First-principles data

interstitial H in amorphous InGaZnO4 (cooled at 3 K/ps), 168-atom sample no. 6, Fermi level at the conduction band minimum, against ½H2 / HISS (remark: a learned potential made the glass; not checked against measurements) / formation energy at the most stable site (charge +1): -0.92 eV / formation energy at the most stable site (charge -1, counting only the hydride at -1): 0.43 eV / formation energy at the most stable site (charge -1, as a hydroxyl beside two trapped electrons): -0.13 eV
w-aluminium nitride, nearest-neighbor N_i–N_i pair, charge +2, atom: N with 2 N at 1.28 to 1.37 Å and 1 Al at 1.87 Å, part of the defect / r²SCAN ΔSCF (remark: such values missed their lab check) / core-level N 1s binding-energy shift (relative to the perfect crystal): 5.72 eV / initial-state part of the N 1s shift (relative to the perfect crystal): 6.06 eV / final-state (screening) part of the N 1s shift (relative to the perfect crystal): -0.34 eV
MoO2Cl2(ads) → MoO2Cl(ads) + Cl(ads) on the Mo(110) surface / harmonic transition-state theory on r²SCAN+rVV10//rev-vdW-DF2 (remark: the same calculation in rev-vdW-DF2 missed its lab check on barriers; it probably has a faster way to split) / log10 of the forward rate constant in s⁻¹ (200 °C): 7.1 / log10 of the forward rate constant in s⁻¹ (300 °C): 8.1 / log10 of the forward rate constant in s⁻¹ (400 °C): 8.7 / log10 of the backward rate constant in s⁻¹ (300 °C, per site at unit coverages): 4.4 / log10 of the reaction probability per collision from the gas (300 °C): 0.0
α-quartz silicon(IV) oxide, nearest-neighbor H_i–Mg_Si pair, net spin moment: 1 μB for charge 0, 0 μB for charge -1 / HISS / mass-weighted displacement ΔQ between the charge states (0/-1): 4.27 amu^½ Å / largest displacement of an atom between the charge states (0/-1): 0.65 Å
monoclinic hafnium(IV) oxide (space group P2_1/c, #14), Ni_i, charge +1, spin 1/2, about Ci symmetry, nucleus: O with 4 Hf at 2.14 to 2.28 Å, 2.68 Å from the atom with the most spin, mean of 2 alike / HSE06 / isotropic ¹⁷O hyperfine coupling a: 3.54 MHz / axial ¹⁷O hyperfine coupling b (A∥ = a + 2b): -0.25 MHz / quadrupole coupling eQVzz/h of ¹⁷O: -0.91 MHz / field-gradient asymmetry η: 0.77 / net spin on the atom (in its Voronoi cell): -0.005 electrons / net p spin on the atom (in its PAW sphere): -0.001 electrons
SrNiGe (space group Pnma), r2SCAN structure, axes b < a < c / r²SCAN + Boltzmann transport with a constant mean free path (remark: not checked against measurements) / transverse orbital magnetoresistance Δρ/ρ (averaged over three axes, with field times mean free path at 100 T nm): 0.88 % / transverse orbital magnetoresistance Δρ/ρ (averaged over three axes, with field times mean free path at 1000 T nm): 39 % / longitudinal orbital magnetoresistance Δρ/ρ (averaged over three axes, with field times mean free path at 100 T nm): 0.48 % / longitudinal orbital magnetoresistance Δρ/ρ (averaged over three axes, with field times mean free path at 1000 T nm): 18 %
Ru(0001) with one hcp-bound O atom per four top-layer Ru atoms (2×2 periodicity), C atom (bonded to 3 H and C; one of 2 alike) of intact adsorbed 3-hexyne, adsorption density 0.99 nm⁻² / r²SCAN on r²SCAN+rVV10 geometries / Bader charge of C (ground state): -0.01 e / Bader charge of C (with the core hole, counting its charge): -1.11 e / adsorbate's gain of Bader electrons with the core hole (which overstates the charge transfer): 0.51
the gas-phase dissociative ionization e⁻ + GeMeI2 → GeMeI⁺ + I + 2 e⁻ / B2GP-PLYP-D3(BJ)//ωB97X-D3(BJ) (remark: not checked against measurements) / thermochemical threshold energy at 0 K: 9.90 eV